Simulation summary

## Ba2TaTiO6 (P4/mmm)
rSCAN results
D(E) averaged from about 0.2 eV below to about 0.2 eV above E_F: 0.231 states/eV per atom

## hexagonal Sc4CdPb (P-6m2, hexagonal), under uniaxial strain of +3% in the [1-100] direction
MS2 results
D(E) averaged from about 0.2 eV below to about 0.2 eV above E_F: 1.238 states/eV per atom